Calculated properties

Within r2SCAN meta-GGA, Mg₃Ir₄Ge₄ (Immm, #71) is found to have a mean interband ε2 from 800 to 2500 nm of 30.

SrLaRh₂N₂ (P4̄m2, #115) was studied in r2SCAN meta-GGA, where its mean interband ε2 from 800 to 2500 nm equals 13.

Ag₂Au₂Ga (Cmcm, #63) was studied in r2SCAN meta-GGA, where its mean interband ε2 from 800 to 2500 nm equals 41.

La₂Rh₂Ir₅ (R3̄m, #166) was studied in r2SCAN meta-GGA, where its mean interband ε2 from 800 to 2500 nm equals 56.

Within r2SCAN meta-GGA, RhIr₄ (R3̄m, #166) is found to have a mean interband ε2 from 800 to 2500 nm of 52.

Within r2SCAN meta-GGA, LaSc2Ag2Sn2 (R-3m) is found to have a mean interband ε2 from 800 to 2500 nm of 14.

Sc₃NiPd₂Ga₃ (P6̄2m, #189) was studied in r2SCAN meta-GGA, where its mean interband ε2 from 800 to 2500 nm equals 30.

Pd₂CuAg (P4/mmm, #123) was studied in r2SCAN meta-GGA, where its mean interband ε2 from 800 to 2500 nm equals 21.

Ti₂CoCu (P4/mmm, #123) was studied in r2SCAN meta-GGA, where its mean interband ε2 from 800 to 2500 nm equals 29.

Sc₃Rh₃Ga₈ (Immm, #71) was studied in r2SCAN meta-GGA, where its mean interband ε2 from 800 to 2500 nm equals 38.

Within r2SCAN meta-GGA, Rh₁₀GeAs₄ (R3̄m, #166) is found to have a mean interband ε2 from 800 to 2500 nm of 16.

PdCu₂Au (Pmmn, #59) was studied in r2SCAN meta-GGA, where its mean interband ε2 from 800 to 2500 nm equals 18.

Sc₂Ir₅GeSi₂ (P4/mbm, #127) was studied in r2SCAN meta-GGA, where its mean interband ε2 from 800 to 2500 nm equals 19.

Ba₄BiAs₂ (I4̄2d, #122) was studied in r2SCAN+rVV10, where its mean interband ε2 from 800 to 2500 nm equals 6.3.

LaYMo₂Si₂C (Cm, #8) was studied in r2SCAN meta-GGA, where its mean interband ε2 from 800 to 2500 nm equals 29.

YTi₂CoIr (I4mm, #107) was studied in r2SCAN meta-GGA, where its mean interband ε2 from 800 to 2500 nm equals 32.

Within r2SCAN meta-GGA, La2Ir4GeP3 (P-4m2) is found to have a mean interband ε2 from 800 to 2500 nm of 23.

Within r2SCAN+rVV10, Y₄ZnTe₃ (Cmmm, #65) is found to have a mean interband ε2 from 800 to 2500 nm of 23.

Ag₃Au₂In (C2/c, #15) was studied in r2SCAN meta-GGA, where its mean interband ε2 from 800 to 2500 nm equals 41.

CaAu₁₁In (C2/m, #12) was studied in r2SCAN meta-GGA, where its mean interband ε2 from 800 to 2500 nm equals 44.

Within r2SCAN meta-GGA, YRhGe (Pnma) is found to have a mean interband ε2 from 800 to 2500 nm of 28.

Within r2SCAN meta-GGA, BaZn₂Ge₂ (P4/nmm, #129) is found to have a mean interband ε2 from 800 to 2500 nm of 15.

Within r2SCAN+rVV10, Ag₂CuTeSe₄ (I4̄, #82) is found to have a mean interband ε2 from 800 to 2500 nm of 8.6.

Ti₄C₂AsS (P6̄m2, #187) was studied in r2SCAN meta-GGA, where its mean interband ε2 from 800 to 2500 nm equals 31.